Q: What does HSE06 on r2SCAN geometries give for 3C-SiC:As (F-43m, [As] = 1.8×10²¹ cm⁻³, 3.7% of Si sites) (periodic array of neutral dopants, at the undoped r2SCAN lattice, no spin-orbit coupling) (remark: not checked against measurements)?
A: The free-electron-to-donor ratio n/N_D is 1 and the calculated forbidden energy gap of the dopant-free host is 2.224 eV.

Task: estimate the r²SCAN result for InAs (F-43m) with Se replacing 3.12% of the As atoms (5.6×10²⁰ cm⁻³) (periodic array of neutral dopants, at the undoped r2SCAN+rVV10 lattice, no spin-orbit coupling) (remark: not checked against measurements).
Answer: free-electron-to-donor ratio n/N_D 1

Q: What does HSE06 on r2SCAN geometries give for InGaZnO4 (R3m) with Ge on 25% of the Ga sites (3.1×10²¹ cm⁻³) (crystal with Ga and Zn in separate layers, periodic array of neutral dopants, at the undoped r2SCAN lattice, no spin-orbit coupling) (remark: not checked against measurements)?
A: The free-electron-to-donor ratio n/N_D is 1 and the calculated forbidden energy gap of the dopant-free host is 2.996 eV.

Q: What does HSE06 on r2SCAN geometries give for 3C-SiC (F-43m) with Sb on 3.12% of the Si sites (1.5×10²¹ cm⁻³) (periodic array of neutral dopants, at the undoped r2SCAN lattice, no spin-orbit coupling) (remark: not checked against measurements)?
A: The free-electron-to-donor ratio n/N_D is 1 and the calculated forbidden energy gap of the dopant-free host is 2.223 eV.

Q: What does r²SCAN give for 4H-SiC (space group P6₃mc) in which P replaces 6.25% of the Si atoms (3.0×10²¹ cm⁻³) (periodic array of neutral dopants, site beside 4 C (quasi-cubic), at the undoped r2SCAN lattice, site symmetry 3m, no spin-orbit coupling) (remark: not checked against measurements; another form is close in energy, and other methods may prefer it)?
A: The free-electron-to-donor ratio n/N_D is 1.

Task: estimate the r²SCAN result for SnO2 (P42/mnm) with W on 4.17% of the Sn sites (1.1×10²¹ cm⁻³) (periodic array of neutral dopants, at the undoped r2SCAN lattice, no spin-orbit coupling) (remark: not checked against measurements; one dopant per cell can't show mixed charge states; dopant states pin the Fermi level, so the carrier count is an estimate).
Answer: free-electron-to-donor ratio n/N_D 0.75

Task: estimate the HSE06 on r2SCAN geometries result for 3C-SiC (F-43m) with Te on 1.56% of the C sites (7.6×10²⁰ cm⁻³) (periodic array of neutral dopants, at the undoped r2SCAN lattice, no spin-orbit coupling) (remark: not checked against measurements).
Answer: free-electron-to-donor ratio n/N_D 2 and calculated forbidden energy gap of the dopant-free host 2.223 eV

Q: What does r²SCAN give for ZnO (P63mc) with Lu on 6.25% of the Zn sites (2.6×10²¹ cm⁻³) (periodic array of neutral dopants, at the undoped r2SCAN lattice, no spin-orbit coupling) (remark: not checked against measurements)?
A: The free-electron-to-donor ratio n/N_D is 1.